Simulation summary

Formula & Space group & Theory & Remark & Heat of formation [eV/atom] \\
\hline
Al$_{2}$GaTe$_{2}$S$_{2}$ & Pm, no. 6 & r²SCAN & doubtful: it includes the strain energy of another functional's geometry & -0.60 \\